Simulation summary

Calculations on the gas-phase protolysis TiI4 + CH3SH → Ti(CH3S)I3 + HI with ωB97X-D3(BJ) yield a Ti-S distance (new bond in the first product) of 2.20 Å, a Ti-S Mayer bond order (new bond in the first product) of 1.35, a Hirshfeld charge on the Ti in the first product of 0.20 e, a H-I distance (new bond in the second product) of 1.61 Å and a H-I Mayer bond order (new bond in the second product) of 0.99.